Formula; Symmetry; System; Method; Remark; Result
monoclinic ZrO₂; No. 14; Mn on the Zr site (MnZr), charge -2, spin 5/2, about C1 symmetry, nucleus: O with 3 Zr at 2.11 to 2.20 Å and 1 Mn at 2.23 Å, 2.23 Å from the atom with the most spin, mean of 2 alike; DFT-HSE06; -; "principal component of A(¹⁷O) with the smallest absolute value -4.94 MHz; intermediate-magnitude principal value of the ¹⁷O hyperfine tensor -5.08 MHz; principal component of A(¹⁷O) with the largest absolute value -7.77 MHz; core contribution to the ¹⁷O Fermi contact term 0.39 MHz"
the aqueous oxidation of the Ge-Si bond of GeH(SiH3)2-SiH3 (a cluster model of SiGe) by peracetic acid; -; 3 further explicit waters, etchant at 1 mol/L, an alternative to the lowest path found, multistep oxidation; PBE0-D3(BJ)/SMD//B3LYP-D4; "this method missed its lab check; rough, as a constrained structure stands in for a saddle; ωB97M-V's barriers for Ge and SiGe are far above those from measured etch rates"; activation free energy at 25 °C (largest rise from the reactants or any earlier minimum) 93.5 kJ/mol
β-Ga2O3; C2/m; Al on Ga's site next to a vacancy of O, on the O site with 3 Ga neighbours at a mean 1.91 Å and the Ga site with 6 O neighbours at a mean 2.00 Å, net spin 1 μB at charge +1 and 0 μB at charge 0, in a metastable form at charge 0; DD-r2SCAN; "one charge is never the lowest (negative U); the pair isn't bound at some charges; one vibration describes it poorly; such values missed their lab check"; "S_HR in charge state +1, from the geometry of charge state 0 69; accepting-mode phonon energy ħΩ for charge state +1, along the +1/0 configuration coordinate 27 meV; S_HR in charge state 0, from the geometry of charge state +1 51; accepting-mode phonon energy ħΩ for charge state 0, along the +1/0 configuration coordinate 23 meV"
clean Ru(0001); -; "gain peak (mostly the antisymmetric deformation of CH3 bonded to C; the higher in wavenumber of 2 such) in the infrared difference spectrum (after less before, reacting groups only, field normal to the surface, 20 cm-1 line width) of the step SiH3(NiPr2) → SiH3* + NiPr2*, 1.0 nm² supercell"; r2SCAN+rVV10; "not checked against measurements; the product may have lower forms"; IR intensity gain per cell, expressed as a single line of equal peak height 4.5 km/mol
monoclinic HfO₂(1̄11) bearing 2.3 terminal OH and 2.3 bridging OH per nm² (hydroxylated); -; reaction O-H* + SiH2Me2 → O-SiHMe2* + H2 (first ligand exchange), 1.31 nm² surface cell; rev-vdW-DF2//r2SCAN+rVV10; "not checked against measurements; other bonds change too"; "ΔE_rxn (separated reactants → separated products) -0.55 eV; energy of the adsorbed products relative to the separated reactants, prior to desorption -0.62 eV; desorption energy E_des of the gaseous product 0.08 eV"
aluminum nitride AlN; -; S–Ge complex (SN–GeAl), charge +1, spin 1/2, about Cs symmetry, nucleus: N with 3 Al at 1.88 to 1.92 Å and 1 Ge at 1.90 Å, 1.9 Å from the atom with the most spin, mean of 2 alike; DD-PBE0 on HSE06 geometries; this charge is never the stable one; "¹⁴N isotropic hyperfine coupling constant 48.2 MHz; dipolar hyperfine coupling T of ¹⁴N (A∥ = A_iso + 2T) 6.05 MHz; ¹⁴N nuclear quadrupole coupling constant 1.70 MHz; net unpaired spin inside the atomic Voronoi polyhedron 0.124 electrons"
reaction 5 Ti(CH3)2Cp2(g) + 12 SiHCl3(g) → Ti5Si3(s) + 9 SiCl4(g) + 10 CpH(g) + 5 C2H4(g) + 6 H2(g); -; -; rev-vdW-DF2; this method missed its lab check, putting depositions too far uphill; "reaction energy (electronic) 8.30 eV; ΔG at 200 °C with each gas at 1 bar -0.63 eV; ΔG at 300 °C with each gas at 1 bar -2.33 eV; ΔG at 400 °C with each gas at 1 bar -3.98 eV"
As_Ga near the Al₂O₃/cation-terminated In₀.₅Ga₀.₅As(001) interface; -; 0.6 Å into the In₀.₅Ga₀.₅As from interface 1, the upper cation-terminated (001) face of In₀.₅Ga₀.₅As against Al₂O₃, site bonded to 2 As + 2 O; DFT-HSE06; "one site in one model; a metastable level; not converged with the cell's size; this method missed its lab check; includes rebonding"; "optical (vertical) defect level for charge +1 → 0, referenced to the valence band edge of In₀.₅Ga₀.₅As 1.06 eV; relaxation energy after the vertical transition from charge +1 to 0 0.79 eV; optical (vertical) defect level for charge 0 → +1, referenced to the valence band edge of In₀.₅Ga₀.₅As -0.21 eV; relaxation energy after the vertical transition from charge 0 to +1 0.48 eV; mass-weighted distortion ΔQ (+1/0) 21.0 amu^½ Å"